Calculated properties

## amorphous SiO2 with a surface OH concentration of 4.1 per nm², reaction O-Si(OMe)3* + H2O → O-Si(OH)(OMe)2* + MeOH (co-reactant's ligand exchange; following O-H* + Si(OMe)4 → O-Si(OMe)3* + MeOH; the grafted Si is bonded to one O of the surface), lateral cell area of 1.45 nm²
ωB97M-V//r2SCAN+rVV10 results
remark: r2SCAN+rVV10 missed its lab check on barriers; a higher saddle may lie on the way; one patch of a glass that a learned potential made
forward reaction barrier from the adsorbed state: 1.14 eV
transition-state energy relative to the separated reactants: 0.69 eV
Ea,rev (from adsorbed products): 0.77 eV

## HF-loaded (8.6 per nm²) AlN(10-10) with one F bound to each top Al and one H bound to each top N, removal of one surface atom as AlF3(g), A = 0.93 nm² per surface cell
rev-vdW-DF2//r2SCAN+rVV10 results
remark: not checked against measurements; a rebuilt layer, which a real surface needn't reach; an upper bound
ΔE_removal at the most favorable site found, with any ligands drawn from the surface: 2.70 eV

## amorphous ternary oxide containing indium and zinc in a mole ratio of 2 to 1, O atom (bonded to 3 In and 1 Zn; 2.73 Å from the defect) at an O vacancy holding two H (charge +2; as one H on metal and a hydroxyl; the missing O was bonded to 4 In; nearest metals In at 1.9 Å, In at 2.4 Å, In at 2.5 Å, In at 2.9 Å and Zn at 3.5 Å)
r2SCAN results
remark: such values missed their lab check; a learned potential made the glass
nuclear quadrupole coupling constant C_Q of ¹⁷O: -2.02 MHz
asymmetry parameter η of the electric field gradient tensor: 0.59

## reactant complex of the gas-phase ligand exchange Sb(N(CH3)2)3 + BH3 → SbH(N(CH3)2)2 + BH2N(CH3)2, total electron spin 0
ωB97X-D3(BJ) results
antimony–nitrogen distance for the bond that the reaction cleaves: 2.15 Å
Mayer bond order of the Sb–N bond broken in the reaction: 0.64
boron–hydrogen distance for the bond that the reaction cleaves: 1.23 Å
Mayer bond order of the B–H bond broken in the reaction: 0.90
Sb–H distance (bond formed in the reaction): 2.66 Å
MBO of the Sb–H bond that forms in the reaction: 0.06

## Si(100)-(2×1) surface made up of H–Si–Si–OH dimers with all OH groups on one side of the row, band of the C-C stretch of CH3 bonded to C (mixed with the N-C stretch of CH2 bonded to C and N; the lower in wavenumber of 2 such; one mode per cell) at the reacting site after the step O-H* + Hf(NEtMe)4 → O-Hf(NEtMe)3* + HNEtMe, A_cell = 1.2 nm²
r2SCAN+rVV10 results
remark: the product may have lower forms
ω_harm: 891 1/cm
harmonic freq. (deuterated, H → D): 738 1/cm

## β-Si3N4(0001) functionalized with 6.0 NH2 and 6.0 NH per square nanometer, reaction N-H* + GeF4 → N-GeF3* + HF (first ligand exchange), lateral cell size 1.50 nm²
rev-vdW-DF2//r2SCAN+rVV10 results
remark: not checked against measurements
energy change on reactant adsorption (adsorbed minus separated): -1.35 eV
final-state energy with the by-product desorbed, referenced to the isolated reactants: -0.36 eV
reaction energy from isolated reactants to adsorbed products (before desorption): -0.60 eV
E_des of the gas-phase product: 0.24 eV

## antipolar orthorhombic (Pbca) Hf0.5Zr0.5O2 with Ho on 18.8% of the cation sites and compensating vacancies on 4.69% of the O sites, stress-free, one quasi-random Hf13Zr13Ho6O61 cell
r2SCAN results
remark: not checked against measurements; the polar phase is strongly distorted; a more distorted form of the stress-free polar phase is lower; the antipolar phase is strongly distorted; a more distorted form of the stress-free antipolar phase is lower
ΔE vs. Pca2_1: -16.8 meV per formula unit

## gaseous W(CO)4(py), name: tetracarbonyl(pyridine)tungsten
binary-encounter-Bethe (BEB) theory on Hartree-Fock orbitals with an ωB97M-V threshold results
remark: not checked against measurements
Maxwellian electron-impact ionization rate coefficient at Te = 2 eV: 1.8e-15 m³/s
Maxwellian electron-impact ionization rate coefficient at Te = 3 eV: 9.1e-15 m³/s
Maxwellian electron-impact ionization rate coefficient at Te = 5 eV: 4.3e-14 m³/s
Maxwellian electron-impact ionization rate coefficient at Te = 10 eV: 1.9e-13 m³/s

## monoclinic HfO2, Ba_Hf–Nb_Hf pair, charge -2, spin 1/2, about C1 symmetry, nucleus: O with 3 Hf at 2.02 to 2.38 Å, 1 O at 2.32 Å and 1 Nb at 2.38 Å, 2.38 Å from the atom with the most spin
HSE06 results
a_iso(¹⁷O): -0.69 MHz
A_dip(¹⁷O) (A∥ = A_iso + 2A_dip): -2.39 MHz
¹⁷O quadrupole coupling constant: 1.65 MHz
ηQ: 0.73
net unpaired spin inside the atomic Voronoi polyhedron: 0.023 electrons
p-orbital spin population in the atom's PAW sphere: 0.002 electrons

## Y diffusion along the coincidence-site-lattice interface between Rh(111) and O-terminated α-quartz SiO2(0001), commensurate 13:4 interface supercell, rotated 13.9°, SiO2 strained -1.5%/-1.5%
RPBE results
remark: the same calculation in r2SCAN missed its lab check; an idealized interface; metastable, as the host can rebuild around the defect; the defect probably lies lower away from the interface
segregation energy relative to the most stable site in bulk Rh (negative = favourable): -4.92 eV

## gaseous SiCl2(OEt), name: dichloro(ethoxo)silicon
G0W0@ωB97X-D3(BJ)//ωB97X-D3(BJ) results
remark: not checked against measurements
ionization energy of occupied level 7, counted from the highest, degenerate levels grouped: 12.9 eV
ionization energy of occupied level 8, counted from the highest, degenerate levels grouped: 13.3 eV
ionization energy of occupied level 9, counted from the highest, degenerate levels grouped: 13.8 eV
ionization energy of occupied level 10, counted from the highest, degenerate levels grouped: 14.1 eV
ionization energy of occupied level 11, counted from the highest, degenerate levels grouped: 14.3 eV
ionization energy of occupied level 12, counted from the highest, degenerate levels grouped: 14.4 eV

## amorphous multicomponent oxide with In, Ga and Zn cations in a mole ratio of 3:2:1, O atom (bonded to 3 In; 3.80 Å from the defect) at interstitial H (charge -1; as H on metal; nearest metals In at 1.8 Å, Ga at 2.4 Å, Ga at 2.9 Å, In at 2.9 Å and Zn at 3.0 Å)
r2SCAN results
remark: not checked against measurements; a learned potential made the glass; usually not the lowest form at this charge; without the cell's charged background, about 0.2 eV higher per unit of positive charge; with the core hole its sign may differ
initial-state O 1s core-level shift (CLS) from the mean O binding energy in the defect-free film: -0.18 eV
initial-state ΔBE(O 1s) vs. the same atom without the defect: 0.00 eV

## uncovered (111) face of iridium, band of the symmetric Pt-C stretch of CH3 bonded to Pt (one mode per cell) at the reacting site after the step Pt(MeCp)Me3 → Pt(MeCp)Me2* + Me*, A_cell = 1.0 nm²
PBEsol results
remark: other bonds also changed, which the equation doesn't show; the product may have lower forms
mean bond distance of the stretching bonds: 2.086 Å

## tetragonal Al2SbAs in P-4m2, tetragonal, Ir_Al center, ordered phase of the alloy
r2SCAN+rVV10 results
shortest Ir–As bond length, q = -1: 2.43 Å
Ir off-site displacement, q = -1: 0.26 Å

## cubic Y2O3 in Ia-3, cubic, Al_Y center, charge +2, spin 1, on the Y site with 6 O at a mean 2.28 Å, about C2 symmetry, nucleus: Y with 6 O at 2.24 to 2.37 Å, 4.96 Å from the atom with the most spin, mean of 2 alike
HSE06 results
remark: the isotropic part lacks core polarization
⁸⁹Y isotropic hyperfine coupling constant: -0.28 MHz
anisotropic ⁸⁹Y hyperfine parameter b (A∥ = a + 2b): -0.33 MHz

## sphalerite (ZnS), Cd_Zn center
DD-RSH-CAM results
shortest Cd–S bond length, q = 0: 2.45 Å
Cd off-site displacement, q = 0: 0.03 Å

## Mo/o-Hf0.5Zr0.5O2/Mo stack in short circuit ((001)-oriented Pca2_1 film, (110)-oriented metal), 8 cation planes thick, ordered alloy, bcc Mo strained to fit the film, abrupt single-domain model, polarization counted from cubic fluorite, with 1/2 O removed and 1/2 F added for each outermost cation at its top interface, at the bottom electrode
RPBE on r2SCAN+rVV10 geometries results
remark: the same calculation in r2SCAN+rVV10 missed its lab check; includes any change in the interface's bonding
switching-induced shift of the electron injection barrier (P away from minus toward the electrode): 0.04 eV

## BSG (Si30B8O72, B:Si = 4:15), reaction Si-O + HCl → Si-Cl + H-O of one molecule with one Si-O bond, lowest located in a site search for this bond type
r2SCAN+rVV10 results
remark: this method missed its lab check on reaction energies; the glass is a bond-switching model
energy of the product minus that of the free molecule plus the empty glass: -0.38 eV

## gaseous HfCl2(OiPr), name: dichloro(isopropoxo)hafnium
G0W0@ωB97X-D3(BJ)//ωB97X-D3(BJ) results
remark: not checked against measurements
ionization energy of occupied level 13, counted from the highest, degenerate levels grouped: 19.9 eV
ionization energy of occupied level 14, counted from the highest, degenerate levels grouped: 23.0 eV
ionization energy of occupied level 15, counted from the highest, degenerate levels grouped: 24.3 eV
ionization energy of occupied level 16, counted from the highest, degenerate levels grouped: 24.9 eV
ionization energy of occupied level 17, counted from the highest, degenerate levels grouped: 30.7 eV

## polar orthorhombic (Pca21) Hf0.5Zr0.5O2 with Mg on 6.25% of the cation sites and compensating vacancies on 3.12% of the O sites, clamped to the polar phase's (111) plane at 0% biaxial strain, in its own lowest orientation, one quasi-random Hf15Zr15Mg2O62 cell
HSE06 on r2SCAN+rVV10 geometries results
remark: not checked against measurements
computed bandgap (counting any defect levels): 5.38 eV

## a Si dangling bond (backed by two Si and one O) near the interface of HfO2/SiO2 on Si(001) (model 2), 0.5 Å into the Si from interface 1, the upper (001) face of Si against SiO2, total charge 0, reaction: Si• + H2O → Si-OH + H
RPBE results
remark: one path at one site in one model; the released atom ends up bonded, not free; not checked against measurements
relative energy of the initial state (zero: separated neutral dangling bond and H2O gas molecule): 0.05 eV
apparent activation energy relative to the separated neutral dangling bond and gas-phase H2O: 0.47 eV
FS energy referenced to the separated reactants, neutral dangling bond and gas-phase H2O: -1.35 eV

## HfZrO4 in Pc, monoclinic, Sb_Hf center, μ_tot(q = 0) = 1 μB, μ_tot(q = -1) = 0 μB
r2SCAN results
remark: one charge is never the lowest (negative U); the host also self-traps holes; such energies were too low in their lab check
classical (Franck-Condon) emission energy for radiative hole capture at charge -1: 1.21 eV
Franck-Condon photoionization energy for hole release from charge 0: 3.31 eV

## wurtzite Al0.75Sc0.25N with silicon substituted on 6.25% of cation sites and a compensating cation-vacancy concentration of 2.08% of cation sites, (0001) film, -3% biaxial strain, Al32Sc12Si3N48 SQS cell, homogeneous polarization switching via the h-BN-like structure
LDA results
remark: the same calculation in r2SCAN+rVV10 missed its lab check; real films switch at far lower fields
Ec (intrinsic, max. path slope, forward): 37.3 MV/cm
Ec,int from the path's maximum slope, backward direction: 37.9 MV/cm

## S adsorbed on clean Nb(110), coverage 3.3 nm⁻², reaction S(g) → S(surface), A = 0.92 nm² per surface cell
rev-vdW-DF2//r2SCAN+rVV10 results
remark: r2SCAN+rVV10 missed its lab check
average ΔE of reaction over the coverage range from zero to the present coverage: -6.61 eV

## Al2O3 on cation-terminated In0.5Ga0.5As(001), Al atom (bonded to 4 O at 1.71 to 1.80 Å; 1.8 Å from the defect's centre; 1.8 Å into the amorphous Al2O3 from the interface) at an O vacancy (charge 0; at the interface) in a stack
r2SCAN ΔSCF on HSE06 geometries results
remark: atoms' shifts narrowly missed their lab check; one small model of the interface; the alloy is an ordered stand-in; includes a wider rearrangement of the stack; its carriers may lie in a trap of the stack's own; atoms move off their sites; the frozen core made Al's shifts 12% off in test molecules
Al 2p binding energy shift with respect to the same atom without the defect: 0.62 eV

## alpha-Ga2O3, Li_Ga center
r2SCAN with HSE06 band edges results
remark: the carriers may be the host's own; a charge may not be stable; the host's gap may be too narrow; the carriers probably lie mostly on the host's atoms
(2+/0) CTL above the VBM: 0.70 eV
(2+/0) CTL below the CBM: 3.93 eV

## reaction Ti(N(CH3)2)3Cp(NH)* → Ti(N(CH3)2)3(Cp)* + NH* on N/Ti-terminated TiN(100)
harmonic transition-state theory on RPBE//rev-vdW-DF2 results
remark: a much lower path may exist
log10 of the forward rate constant in s⁻¹ at 200 °C: 6.1
log10 of the forward rate constant in s⁻¹ at 300 °C: 7.9
log10 of the forward rate constant in s⁻¹ at 400 °C: 9.2
log10 of the reverse reaction rate per site in s⁻¹ at unit coverages and 300 °C: 12.7

## the aqueous cleavage of the Si-Si bond of SiF3-SiH3 (a cluster model of silicon) by OH⁻ with N(CH3)4⁺, 3 further explicit waters, etchant at 1 mol/L, its parts already together, associative path
ωB97M-V/SMD//B3LYP-D4 results
remark: this method missed its lab check
Gibbs free energy of the reactant complex relative to the separated reactants at 25 °C: 28.1 kJ/mol
free energy of intermediate 1 (adduct) at 25 °C with respect to the separated reactants: -77.6 kJ/mol
free energy of the second transition state (Si–Si bond breaking) with respect to the isolated reactants at 25 °C: -2.0 kJ/mol
ΔG(separated reactants → Int2) at 25 °C, with the bond cleaved and a new substituent on the central atom: -24.2 kJ/mol
Gibbs free energy of TS3 (2 H transfers) relative to the separated reactants at 25 °C: -12.9 kJ/mol
G_rel of the product complex (25 °C, reference: infinitely separated reactants): -190.2 kJ/mol

## the reaction H2* + I* → HI* + H* on Al-terminated Al3Ti(110) precovered with 6.4 I per nm², 1.4 nm² cell
RPBE//rev-vdW-DF2 results
remark: the layer has a lower arrangement that the search missed; the surface itself rearranges; a reactant or product has no intact minimum
reverse reaction barrier with respect to separately adsorbed products: 1.23 eV

## h-BN in P63/mmc, Al on B's site, net spin 0 μB at charge 0 and 1 μB at charge -1
r2SCAN results
remark: one charge is never the lowest (negative U)
mass-weighted atomic displacement between the relaxed 0 and -1 charge states: 5.63 amu^½ Å
largest atom displacement on changing charge state, 0/-1: 0.66 Å

## LaCl3 (10-10), reaction La* + 3 Cl* + PF3(g) → La vacancy + LaCl3(PF3)(g) at a top La atom (originally bonded to 8 Cl), A = 1.96 nm² per surface cell
HSE06-D3(BJ)//r2SCAN+rVV10 results
remark: not checked against measurements
overall reaction energy per removed atom: 4.63 eV

## the aqueous reaction H5FO9Si6 (SMILES F[Si]12O[SiH]3O[SiH]4O[SiH](O3)O[SiH](O[SiH](O4)O1)O2) + H3PO4 → H8FO13PSi6 (SMILES O=P(O)(O)O[Si]1(F)O[SiH]2O[SiH]3O[SiH](O)O[SiH](O3)O[SiH](O2)O1), undissociated molecules at 1 mol/L in pure water, no explicit solvent
ωB97M-V/SMD//B3LYP-D4 results
remark: checked against only a few measurements
reaction Gibbs energy ΔrG at 25 °C: 25.9 kJ/mol
ΔE_rxn (electronic): -27.4 kJ/mol